First-principles data

We ran LAK on r²SCAN geometries on an In atom (bonded to 5 O and 1 H; to 6 O without the defect; 2.10 Å from the defect) at an O vacancy holding one H (charge +1; as H on metal; the missing O was bonded to 2 In and 1 Ga; nearest metals Ga at 1.7 Å, In at 2.1 Å, In at 2.3 Å, Ga at 3.4 Å and Ga at 3.5 Å) in amorphous In-Ga oxide (In:Ga = 1:2) (remark: such values missed their lab check, which had only other elements; a learned potential made the glass) and found that its QCC C_Q for In-115 is 154 MHz.
We ran DFT-r2SCAN on an In atom (bonded to 5 O; 2.58 Å from the defect) at interstitial H (charge -1; as a hydroxyl; nearest metals In at 2.4 Å, Ga at 2.5 Å, In at 2.5 Å, In at 2.6 Å and Zn at 2.7 Å) in amorphous 4:1:1 indium-gallium-zinc oxide (remark: such values missed their lab check, which had only other elements; a learned potential made the glass; it may ionize in a larger cell; metals trap two of the electrons, and in HSE06 such forms are almost never as stable as charge +1; includes a lasting rearrangement of the glass) and found that its QCC C_Q for In-115 is -185 MHz and its electric-field-gradient (EFG) asymmetry η is 0.14.
When an In atom (bonded to 5 O; 3.69 Å from the defect) at interstitial H (charge -1; as H on metal; nearest metals In at 1.8 Å, In at 1.9 Å, In at 2.9 Å, In at 3.2 Å and In at 3.3 Å) in amorphous indium-gallium oxide (3:1 In:Ga) is calculated with LAK on r²SCAN geometries (remark: such values missed their lab check, which had only other elements; a learned potential made the glass; usually not the lowest form at this charge), the QCC C_Q for In-115 is 256 MHz.
We ran HSE06 on r²SCAN geometries on an In atom (bonded to 5 O; 3.84 Å from the defect) at interstitial H (charge -1; as a hydroxyl; nearest metals Zn at 2.5 Å, Zn at 2.7 Å, In at 2.8 Å, In at 2.8 Å and In at 2.9 Å) in amorphous indium-zinc oxide (5:1 In:Zn) (remark: such values missed their lab check, which had only other elements; a learned potential made the glass; it may ionize in a larger cell; metals trap two of the electrons, and in HSE06 such forms are almost never as stable as charge +1; the sign means little, as η is near 1) and found that its QCC C_Q for In-115 is 151 MHz.
We ran DFT-r2SCAN on an In atom (bonded to 5 O at 2.03 to 2.59 Å) in amorphous 3:1:1 indium-gallium-zinc oxide (undefected host, quenched structure no. 8) (remark: such values missed their lab check, which had only other elements; a learned potential made the glass) and found that its QCC C_Q for In-115 is 251 MHz and its electric-field-gradient (EFG) asymmetry η is 0.76.
When an In atom (bonded to 6 O; 3.80 Å from the defect) at an O vacancy holding one H (charge +1; as H on metal; the missing O was bonded to 2 In and 2 Ga; nearest metals In at 1.9 Å, Ga at 2.0 Å, In at 2.1 Å, Ga at 2.9 Å and Ga at 3.6 Å) in amorphous In-Ga oxide (In:Ga = 2:1) is calculated with DFT-r2SCAN (remark: such values missed their lab check, which had only other elements; a learned potential made the glass; includes a lasting rearrangement of the glass), the QCC C_Q for In-115 is 214 MHz and the electric-field-gradient (EFG) asymmetry η is 0.15.
When an In atom (bonded to 4 O; to 5 O without the defect; 1.98 Å from the defect) at an O vacancy (charge 0; the missing O was bonded to 3 In; nearest metals In at 1.6 Å, In at 2.0 Å, In at 2.4 Å, Zn at 3.1 Å and In at 3.5 Å) in amorphous indium-zinc oxide (2:1 In:Zn) is calculated with LAK on r²SCAN geometries (remark: such values missed their lab check, which had only other elements; a learned potential made the glass), the QCC C_Q for In-115 is 135 MHz.
When an In atom (neighbours O at 2.13, 2.17, 2.19, 2.22 and 2.33 Å; H at 1.91 Å; nearest metal In at 3.25 Å; 1.91 Å from the defect) at an O vacancy holding one H (charge +1; as H on metal; the missing O was bonded to 4 In; nearest metals In at 2.1 Å, In at 2.1 Å, In at 2.4 Å, In at 2.5 Å and In at 3.5 Å) in amorphous In₂O₃ is calculated with DFT-r2SCAN (remark: such values missed their lab check, which had only other elements; a learned potential made the glass), the QCC C_Q for In-115 is -153 MHz and the electric-field-gradient (EFG) asymmetry η is 0.79.
When an In atom (bonded to 5 O; to 6 O without the defect; 3.99 Å from the defect) at an O vacancy (charge +2; the missing O was bonded to 4 In; nearest metals In at 2.3 Å, In at 2.5 Å, In at 2.5 Å, In at 3.1 Å and In at 3.6 Å) in amorphous 10:1:1 indium-gallium-zinc oxide is calculated with LAK on r²SCAN geometries (remark: such values missed their lab check, which had only other elements; a learned potential made the glass), the QCC C_Q for In-115 is 308 MHz.
When an In atom (bonded to 5 O; 2.52 Å from the defect) at an O vacancy with one H 3.2 Å away (charge -1; as H on metal; the missing O was bonded to 1 In, 1 Ga and 2 Zn; the metals nearest to the vacant site are Ga at 1.5 Å, In at 1.9 Å, Zn at 2.2 Å, In at 3.0 Å and In at 3.6 Å) in amorphous 2:1:2 indium-gallium-zinc oxide is calculated with LAK on r²SCAN geometries (remark: such values missed their lab check, which had only other elements; a learned potential made the glass; metals trap two of the electrons, and in HSE06 such forms are almost never as stable as charge +1; the sign means little, as η is near 1), the QCC C_Q for In-115 is -329 MHz.
When an In atom (neighbours O at 2.16, 2.20, 2.23, 2.27 and 2.29 Å; H at 1.84 Å; nearest metal Ga at 3.13 Å; 1.84 Å from the defect) at interstitial H (charge -1; as H on metal; nearest metals In at 1.8 Å, In at 1.9 Å, Ga at 2.9 Å, Ga at 3.0 Å and Ga at 3.1 Å) in amorphous 3:2:1 indium-gallium-zinc oxide is calculated with DFT-r2SCAN (remark: such values missed their lab check, which had only other elements; a learned potential made the glass; usually not the lowest form at this charge; includes a lasting rearrangement of the glass), the QCC C_Q for In-115 is -200 MHz and the electric-field-gradient (EFG) asymmetry η is 0.39.
When an In atom (bonded to 5 O at 2.04 to 2.26 Å) (the lower in coupling of 2 such) in amorphous indium-gallium oxide (1:1 In:Ga) (undefected host, quenched structure no. 6) is calculated with DFT-r2SCAN (remark: such values missed their lab check, which had only other elements; a learned potential made the glass), the QCC C_Q for In-115 is -187 MHz and the electric-field-gradient (EFG) asymmetry η is 0.51.
We ran LAK on r²SCAN geometries on an In atom (bonded to 4 O; to 5 O without the defect; 2.70 Å from the defect) at an O vacancy (charge 0; the missing O was bonded to 2 In and 2 Zn; nearest metals In at 1.8 Å, Zn at 1.8 Å, Zn at 2.5 Å, In at 2.7 Å and Zn at 3.1 Å) in amorphous indium-zinc oxide (1:2 In:Zn) (remark: such values missed their lab check, which had only other elements; a learned potential made the glass) and found that its QCC C_Q for In-115 is -101 MHz.
When an In atom (bonded to 6 O at 2.08 to 2.48 Å) in amorphous 1:2:1 indium-gallium-zinc oxide (undefected host, quenched structure no. 6) is calculated with HSE06 on r²SCAN geometries (remark: such values missed their lab check, which had only other elements; a learned potential made the glass), the QCC C_Q for In-115 is -260 MHz.
We ran DFT-r2SCAN on an In atom (bonded to 5 O; to 6 O without the defect; 2.31 Å from the defect) at an O vacancy (charge +2; the missing O was bonded to 2 In, 1 Ga and 1 Zn; nearest metals In at 2.1 Å, Ga at 2.2 Å, In at 2.3 Å, Zn at 2.6 Å and In at 3.2 Å) in amorphous 2:3:1 indium-gallium-zinc oxide (remark: such values missed their lab check, which had only other elements; a learned potential made the glass) and found that its QCC C_Q for In-115 is -146 MHz and its electric-field-gradient (EFG) asymmetry η is 0.71.